Calculated properties

crystal & symmetry & system & functional & remark & result \\
\hline
cubic TiRh$_{2}$Zn & Fm$\bar{3}$m & - & r²SCAN & - & resistivity ρ at 300 K 12.6 micro-ohm cm \\
monoclinic YScAl$_{2}$N$_{4}$ & C2/m & (010) biaxial strain, ε = +2.4% & r²SCAN & - & static relative permittivity 35.1 \\
tetragonal BaMgZn & P4/nmm & - & v2-sregTM & - & calculated band gap E$_{g}$ 0.00 eV \\
cubic CuGaC$_{4}$N$_{4}$ & P$\bar{4}$3m & - & TPSS & - & V/N 20.2 Å3/atom \\
tetragonal K$_{3}$OI & P4/mmm & - & GGA-PBEsol & - & average κ$_{L}$ at room temperature 0.742 W m⁻¹ K⁻¹; average lattice thermal conductivity of the isotopically pure crystal at room temperature 0.743 W m⁻¹ K⁻¹ \\
InAl3PAs3 & Pmm2 & - & HSE06 & - & calculated band gap E$_{g}$ 1.95 eV \\
tetragonal Au$_{5}$AgSi & P4/mmm & - & PET-OMAD-S (machine-learned potential) & - & bulk modulus B 140 GPa \\
tetragonal CrO & P4$_{2}$/mmc & - & LDA+U & not the ground state; doubtful & wavenumber of the lowest-lying optical phonon at the Brillouin zone centre (negative if imaginary) 187.3 cm-1 \\